DFT results

| Formula | System | Theory | Remark | log₁₀ of the equilibrium fractional surface coverage of the undissociated molecule at 250 °C, reactions excluded |
|---|---|---|---|---|
| clean Cu(111) | bis(acetylacetonato)dicarbonylruthenium adsorbed on a full inhibitor layer of butanethiol (bound by BuSH → C4H9S* + ½ H2; 6.1 per nm²), 1.48 nm² cell, gas at 10 Pa | transition-state theory on rev-vdW-DF2//r2SCAN+rVV10 | not checked against measurements; with estimated vibrations | -12.2 |